Simulation summary

Calculations on 2H-MoS2 (space group P63/mmc) with Re replacing 3.12% of the Mo atoms (5.8×10²⁰ cm⁻³) (bulk layered crystal, periodic array of neutral dopants, at the undoped r2SCAN+rVV10 lattice, no spin-orbit coupling) with LAK on r2SCAN+rVV10 geometries (remark: not checked against measurements) yield an unfolded-band spectral weight at k_F of 81 %, a rhenium admixture in the band at the Fermi energy of 8.1 % and a fraction of the band on the replaced host atom prior to doping, at the Fermi surface of 2.3 %.